Ga3Al3NAs5 (Pmm2), neutral aluminum monovacancy (site 3 of 3), supercell size: 24 atoms, reference: pure elements
functional: DFT-LDA
remark: doubtful: it includes the strain energy of another functional's geometry
formation energy E_f: 3.90 eV

(110) ScYN2 surface (P4/mmm), t_film = 7.0 Å
functional: PET-OMat-S (machine-learned potential)
E_surf: 0.97 J/m²

ZnWO4 (C2/c), sheet, 1 layer
functional: DFT-LDA
energy of cleavage: 0.44 J/m²

(111) L12 CoPd3 surface, t_film = 4.5 Å
functional: AM05
WF: 5.13 eV